When RuRhNiAl [F-43m, No. 216] is calculated with PBE, the magnetization M is 0.39 μB/atom. We ran vdW-DF-C09 on GaBSb2 [R3m] and found that its V/N is 23.5 Å^3/atom. We ran LDA on an atomically thin sheet of VTaAs₂Br₂ (remark: doubtful) and found that its E_vac − EF is 4.22 eV. When InAl₅Sb₆ [P31m, No. 157] (+1.2% isotropic strain within the (10-10) plane) is calculated with AM05, the conduction-band effective mass is 0.13 m_e. When rutile (titanium dioxide) (under uniaxial strain of +1.5% in the [110] direction) is calculated with PBEsol, the mean strain normal to the load axis is -0.173 %. We ran GLLB-SC on orthorhombic tridymite (silica) [C222₁, No. 20] and found that its calculated Eg is 9.87 eV. Experiment gives SiO2 (phase not stated) a band gap of 9.0 eV (indirect). When ZrPtNi₂Si₄ [Pm, No. 6] is calculated with r2SCAN, the unit cell dimension a is 5.100 Å, the unit-cell parameter b is 3.524 Å, the unit-cell parameter c is 6.685 Å, the D_calc is 7.361 g cm⁻³, the avg. NN distance rNN is 2.363 Å and the angle β between the conventional lattice vectors a and c is 104.3 degrees. We ran PBE on ScTaO4 [C2/c] and found that its bulk modulus B is 150 GPa. When IrPt [R-3m, No. 166] is calculated with r2SCAN, the enthalpy of formation is 0.09 eV per atom. When ZrTi₃Si₈ [Amm2, No. 38] (under uniaxial strain of +0.75% in the [100] direction) is calculated with PBEsol, the calculated Eg is 0.00 eV. We ran MS2 on GeSi₃ [C2/m, No. 12] (pressure: 1 GPa) and found that its calculated direct gap Eg,dir is 1.243 eV. When KAgO [I4/mmm, No. 139] is calculated with PBE, the mh* (harmonic average over directions) is 3.163 m_e.